First-principles data

## CuPdSe₂ (No. 12)
r²SCAN results
total magnetic moment per atom: 0.00 μB per atom

## TiIr (No. 65), (111) surface
r²SCAN results
surface energy: 2.40 J/m^2

## YFeSi (P4/nmm), (001) surface
r²SCAN results
surface energy: 0.83 J/m^2

## Dy3Sc2S7 (C2/m), (001) surface
r²SCAN results
surface energy: 0.71 J/m^2

## Ba₃Zn₃(TeO₆)(PO₄)₂ (No. 150)
HSE results
enthalpy of formation: -2.31 eV/atom

## MnNi₂ (No. 123)
r²SCAN results
K0: 176 GPa

## Ba3Sc2O7 (I4/mmm)
r²SCAN results
remark: with most of the surface rearranged
degree of elongation of the equilibrium particle shape: 1
flatness of the crystal's equilibrium form: 1.12
area-weighted mean surface energy from the Wulff construction: 0.59 J/m^2
E_f of a 5 nm nanoparticle: -2.942 eV/atom
equilibrium morphology sphericity: 0.87
A({001})/A_total from the Wulff construction: 36.2 %

## SrNi2V2O8 (I41cd), (101) surface
r2SCAN+U results
surface energy: 0.89 J/m^2